First-principles data

r2SCAN+rVV10 run on perovskite SrZrO3 with 1 Ca for Zr and 1 O vacancy in 8 formula units, lowest arrangement found, stress-free, space group P1 (remark: not checked against measurements) finished: largest displacement of O from its ideal site = 0.61 Å
r2SCAN+rVV10 run on Pb-doped Sr4Ti3O10 (Ruddlesden-Popper phase, 4 Sr replaced per 2 formula units), stress-free P1 structure, lowest-energy arrangement identified (remark: not checked against measurements; its symmetry isn't settled) finished: largest displacement of O from its ideal site = 0.65 Å